{"formula": "amorphous In-Zn mixed oxide with a molar In-to-Zn ratio of 1:3", "case": "In atom (bonded to 4 O; to 5 O without the defect; 1.93 Å from the defect) at an O vacancy (charge 0; the missing O was bonded to 2 In and 1 Zn; nearest metals Zn at 1.2 Å, In at 1.9 Å, In at 2.1 Å, Zn at 3.2 Å and Zn at 3.4 Å)", "xc": "DFT (r2SCAN)", "remark": "not checked against measurements; a learned potential made the glass; with the core hole its sign may differ", "initial-state In 1s core-level shift (CLS) from the mean In binding energy in the defect-free film [eV]": 0.64, "initial-state In 1s core-level shift (CLS) from the same atom's binding energy in the pristine structure [eV]": 0.64}
{"formula": "amorphous InGaZnO_x (In/Ga/Zn molar ratio 3/2/1)", "case": "In atom (bonded to 5 O; to 6 O without the defect; 2.36 Å from the defect) at an O vacancy (charge +2; the missing O was bonded to 4 In; nearest metals In at 2.4 Å, In at 2.4 Å, In at 2.6 Å, In at 2.7 Å and Ga at 3.3 Å)", "xc": "DFT (r2SCAN)", "remark": "not checked against measurements; a learned potential made the glass; includes a lasting rearrangement of the glass; without the cell's charged background, about 0.2 eV higher per unit of positive charge; with the core hole its sign may differ", "initial-state In 1s core-level shift (CLS) from the mean In binding energy in the defect-free film [eV]": 0.10, "initial-state In 1s core-level shift (CLS) from the same atom's binding energy in the pristine structure [eV]": 0.17}
{"formula": "amorphous In-Ga oxide (In:Ga = 1:1)", "case": "In atom (bonded to 6 O; to 5 O without the defect; 2.67 Å from the defect) at two interstitial H from a split H2 (charge 0; as one H on metal and a hydroxyl; the metals nearest to either H are In at 1.8 Å, Ga at 2.3 Å, In at 2.7 Å, In at 2.7 Å and In at 2.8 Å)", "xc": "DFT (r2SCAN)", "remark": "not checked against measurements; a learned potential made the glass; with the core hole its sign may differ", "initial-state In 1s core-level shift (CLS) from the mean In binding energy in the defect-free film [eV]": 0.40, "initial-state In 1s core-level shift (CLS) from the same atom's binding energy in the pristine structure [eV]": 0.34}
{"formula": "amorphous In-Ga mixed oxide with a molar In-to-Ga ratio of 3:1", "case": "In atom (bonded to 6 O; 3.74 Å from the defect) at interstitial H (charge +1; as a hydroxyl; nearest metals Ga at 2.2 Å, In at 2.6 Å, In at 3.0 Å, Ga at 3.1 Å and In at 3.2 Å)", "xc": "DFT (r2SCAN)", "remark": "not checked against measurements; a learned potential made the glass; without the cell's charged background, about 0.2 eV higher per unit of positive charge; with the core hole its sign may differ", "initial-state In 1s core-level shift (CLS) from the mean In binding energy in the defect-free film [eV]": 0.22, "initial-state In 1s core-level shift (CLS) from the same atom's binding energy in the pristine structure [eV]": 0.06}
{"formula": "amorphous InGaZnO_x (In/Ga/Zn molar ratio 3/1/2)", "case": "In atom (bonded to 4 O; to 5 O without the defect; 2.27 Å from the defect) at an O vacancy (charge 0; the missing O was bonded to 3 In; nearest metals In at 1.9 Å, In at 1.9 Å, In at 2.3 Å, Zn at 3.5 Å and Zn at 3.5 Å)", "xc": "DFT (r2SCAN)", "remark": "not checked against measurements; a learned potential made the glass; with the core hole its sign may differ", "initial-state In 1s core-level shift (CLS) from the mean In binding energy in the defect-free film [eV]": 0.61, "initial-state In 1s core-level shift (CLS) from the same atom's binding energy in the pristine structure [eV]": 0.44}
{"formula": "a-InGaZnO4 (low density, 4.75 g/cc)", "case": "In atom (bonded to 5 O; to 6 O without the defect; 1.98 Å from the defect) at an O vacancy (charge +2; the missing O was bonded to 3 In and 1 Ga; nearest metals In at 2.0 Å, In at 2.2 Å, Ga at 2.4 Å, In at 2.8 Å and Zn at 3.6 Å)", "xc": "DFT (r2SCAN)", "remark": "not checked against measurements; a learned potential made the glass; includes a lasting rearrangement of the glass; without the cell's charged background, about 0.2 eV higher per unit of positive charge; with the core hole its sign may differ", "initial-state In 1s core-level shift (CLS) from the mean In binding energy in the defect-free film [eV]": 0.21, "initial-state In 1s core-level shift (CLS) from the same atom's binding energy in the pristine structure [eV]": 0.45}
{"formula": "amorphous InGaZnO_x (In/Ga/Zn molar ratio 2/1/1)", "case": "In atom (with a share of the trapped electrons; neighbours O at 2.14, 2.17, 2.21 and 2.39 Å; H at 2.30 Å; nearest metal Zn at 2.88 Å; 1.89 Å from the defect) at an O vacancy with one H 2.6 Å away (charge -1; as H on metal; the missing O was bonded to 2 In and 2 Zn; the metals nearest to the vacant site are Zn at 1.6 Å, In at 1.9 Å, In at 2.1 Å, Zn at 2.5 Å and Zn at 3.5 Å)", "xc": "DFT (r2SCAN)", "remark": "not checked against measurements; a learned potential made the glass; metals trap two of the electrons, and in HSE06 such forms are almost never as stable as charge +1; without the cell's charged background, about 0.2 eV higher per unit of positive charge; with the core hole its sign may differ", "initial-state In 1s core-level shift (CLS) from the mean In binding energy in the defect-free film [eV]": 0.69, "initial-state In 1s core-level shift (CLS) from the same atom's binding energy in the pristine structure [eV]": 0.65}
{"formula": "amorphous In-Zn oxide (In:Zn = 1:5)", "case": "In atom (bonded to 5 O; 3.10 Å from the defect) at an O vacancy holding two H (charge +2; as one H on metal and a hydroxyl; the missing O was bonded to 4 Zn; nearest metals Zn at 1.7 Å, Zn at 2.0 Å, Zn at 2.2 Å, Zn at 2.6 Å and In at 3.1 Å)", "xc": "DFT (r2SCAN)", "remark": "not checked against measurements; a learned potential made the glass; includes a lasting rearrangement of the glass; without the cell's charged background, about 0.2 eV higher per unit of positive charge; with the core hole its sign may differ", "initial-state In 1s core-level shift (CLS) from the mean In binding energy in the defect-free film [eV]": -0.04, "initial-state In 1s core-level shift (CLS) from the same atom's binding energy in the pristine structure [eV]": -0.34}